[HSE06-D3(BJ)//r²SCAN+rVV10 with a CCSD(T) cluster correction] H-covered 4H-SiC(0001) with one adatom bound to each topmost Si, etch step (*C)3Si• + SF4(g) → (*C)3SiF + SF3(g) (the dangling bond taking F from SF4), cell area 0.98 nm² (remark: this method missed its lab check on barriers; on the hexagonally stacked one of this polytype's two terraces; semilocal DFT tends to lower or remove radicals' barriers): forward barrier from the adsorbed state = 0.79 eV, ΔE‡ measured from the separated reactants = 0.61 eV, E_a,rev (from adsorbed products) = 3.50 eV, overall activation energy (maximum energy rise from any state to any later state, desorption included) = 0.79 eV